Simulation summary

Crystal & Symmetry & System & Theory & Remark & Result \\
\hline
a shorted capacitor of polar (Pca21) ZrO2 (001) between Al(110) electrodes & - & 8 cation planes thick, fcc Al strained to fit the film, abrupt single-domain model, polarization counted from cubic fluorite, polarized from bottom to top, with one O moved from the film's outermost layer into the electrode at the bottom interface, one per 80 Å², neutral cell & r2SCAN+rVV10 & not checked against measurements; the electrode is strained by up to 6.5%; an electrode reconstructed & minimum vacancy–zirconium separation after structural relaxation 2.20 Å; minimum vacancy–oxygen separation after structural relaxation 2.37 Å; minimum vacancy–aluminum separation after structural relaxation 1.77 Å; distance from the moved O to the nearest O (after relaxation) 2.45 Å; relaxed distance from the displaced O to its nearest Al neighbor 1.82 Å \\
o-hafnium dioxide & Pca2$_{1}$, No. 29 & Ti$_{\mathrm{Hf}}$–H$_{\mathrm{i}}$ pair, charge -3, spin 1, about C1 symmetry, nucleus: Hf with 7 O at 2.06 to 2.23 Å, 3.37 Å from the atom with the most spin & r2SCAN on HSE06 geometries & hardly checked against measurements for such a metal; the electron may be partly the host's own; the isotropic part lacks core polarization & ¹⁷⁷Hf Fermi contact hyperfine interaction 2.21 MHz; dipolar ¹⁷⁷Hf hyperfine coupling constant T (A∥ = a$_{iso}$ + 2T) 0.15 MHz \\
copper & Fm$\bar{3}$m, No. 225 & cleavage along a (100) plane doped with Pd at Cu sites, 3.92 Pd per nm² or 1 per 4 primitive cells of the plane, neutral cell, cut between atomic planes 1.79 Å apart & r2SCAN meta-GGA & this method missed its lab check & E$_{seg}$ per Pd atom (bulk → relaxed cleavage surface, negative values weaken cohesion) -0.10 eV; relaxed (W$_{sep}$ − W$_{sep}$,pure)/W$_{sep}$,pure -1.8 % \\
clean GaN(10$\bar{1}$0) & - & surface N atom (bonded to Ga, and to C of the adsorbate; 1.9 Å above the adsorbate-free surface's top heavy atom) beside reacted W(CO)6 (split into C6O5W (on Ga and N) and O (on Ga)), coverage 1.01 per nm² & PBEsol ΔSCF on r2SCAN+rVV10 geometries & its lab check passed, but had no case like this; other products may be lower & N 1s binding energy (referenced to the vacuum level of the adsorbate-free surface, calibrated to one measured line) 403.23 eV; XPS chemical shift of N 1s from the substrate component 1.15 eV \\